OsLiO2F2 in I41md, #109
functional: DFT-r2SCAN
atomic volume: 10.5 A^3/atom

ScHSe in P-6m2, #187
functional: diffusion Monte Carlo on cohesion (with LDA's fixed nodes, against r²SCAN+rVV10)
change in cohesive energy on going from DFT to diffusion QMC: -0.19 eV atom⁻¹
decrease in cohesive energy E_coh with diffusion Monte Carlo (DMC): 0.19 eV atom⁻¹

TiCaBaGeO6 in R3m, #160
functional: DFT-r2SCAN
volumetric mass density: 5.62 g cm⁻³
ΔE vs. competing phases: 83 meV/atom
atomisation energy per atom: 5.86 eV atom⁻¹

AlCuHf in Imma, #74
functional: DFT-r2SCAN
density-of-states ratio g(EF)/⟨g(E)⟩ (average taken on the fuller side): 0.85
average density of states on the fuller side: 0.65 per eV per atom

Mo2Cu2NaCl9 in P-6, #174
functional: DFT-r2SCAN
volumetric mass density: 3.33 g cm⁻³
atomisation energy per atom: 3.39 eV atom⁻¹

MnMoO4 in Cmcm
functional: DFT-PBE
heat of formation: -1.85 eV atom⁻¹
lab value: MnMoO4 (C2/m): formation enthalpy = -290.7 kcal/mol (298 K)

Hg4Ti4Cs in Cmmm, #65
functional: DFT-r2SCAN
atomic volume: 25.2 A^3/atom

BiYS3 in Pnma, #62
functional: r²SCAN+rVV10
net magnetization: 0.00 μ_B/atom

CsRuOBr4 in P42/mmc
functional: DFT-r2SCAN
net magnetization: 0.00 μ_B/atom

cubic perovskite CaTlF3
functional: DD-r²SCANH with spin-orbit coupling
minimum direct energy gap less the fundamental gap with the dielectric-dependent hybrid DD-r²SCANH: 0.00 eV

RbOH·3H2O in Pm
functional: DFT-r2SCAN
atomic volume: 9.1 A^3/atom

RbAgTe in P4/nmm
functional: r²SCAN+rVV10
atomic volume: 32.1 A^3/atom

Fe3CaO5 in Cmcm, #63
functional: r²SCAN+U
K0: 170 GPa

PbCsI2Br perovskite in P4/mmm, #123
functional: DFT-HSE06
theoretical Eg^dir: 1.80 eV

Al2PtSrAs in I4mm, #107
functional: DFT-r2SCAN
heat of formation: -0.99 eV atom⁻¹

HgKCsCl4 in Ama2, #40
functional: r²SCAN+rVV10
theoretical VBM–CBM gap: 3.54 eV